According to mTASK, a neutral interstitial B atom (B_i) in TiTaCN (space group R3m) (28-atom host supercell) has a density of states within about 0.4 eV of the Fermi level of 0.284 states/eV per atom.

At the PBEsol level, Sn substituting for Ti (site 2 of 4) in ZrTiN2 (space group P4mm) (25% Sn) shows a density of states within about 0.4 eV of the Fermi level of 0.380 states/eV per atom.

According to r2SCAN, S substituting for P in BaMnFeP2 (space group I-4m2) (1 in 10) (remark: doubtful) has a density of states within about 0.4 eV of the Fermi level of 0.473 states/eV per atom, a spin polarisation near the Fermi level of 39.10 %, a net spin moment of the cell of 5.648 μB and a largest spin moment on one atom of 3.710 μB.

At the PBEsol level, Br substituting for C in Ti3AlC (space group R-3m) (1 in 7) shows a density of states within about 0.4 eV of the Fermi level of 0.855 states/eV per atom.

At the PBEsol level, Lu substituting for La in La2Zn3Al6 (space group P31m) (1 in 6) shows a density of states within about 0.4 eV of the Fermi level of 0.295 states/eV per atom.

According to WC, HfCo4Ge6 (space group I-42m) has a density of states within about 0.4 eV of the Fermi level of 0.519 states/eV per atom.

According to r2SCAN+SOC, Cu3SbS4 (space group Pmn21) has a density of states within about 0.4 eV of the Fermi level of 0.207 states/eV per atom.

According to r2SCAN, substitutional Cl on the Se site (ClSe) (next to 3 Cr and 1 Cu) in CuInCr4Se8 (space group I-4m2) (1 of 16 replaced) has a density of states within about 0.4 eV of the Fermi level of 0.219 states/eV per atom, a spin polarisation near the Fermi level of 77.50 %, a net spin moment of the cell of 24.58 μB and a largest spin moment on one atom of 3.275 μB.

According to HSE06, V15W (space group Cmmm) has a density of states within about 0.4 eV of the Fermi level of 1.208 states/eV per atom.

According to WC, substitutional C on the N site (CN) (next to 2 Nb and 4 Ta) in TaNb2N3 (space group P21/m) (1 of 12 replaced) has a density of states within about 0.4 eV of the Fermi level of 0.259 states/eV per atom.

According to PBEsol, NbMo2Rh (space group Ama2) has a density of states within about 0.4 eV of the Fermi level of 1.114 states/eV per atom.

According to r2SCAN+rVV10, Sc6Rh5Ge (space group Immm) has a density of states within about 0.4 eV of the Fermi level of 0.443 states/eV per atom.